Computed values

According to SevenNet-l3i5 (machine-learned potential), Ca4ZrO6 in R-3c has a bulk modulus of 86 GPa.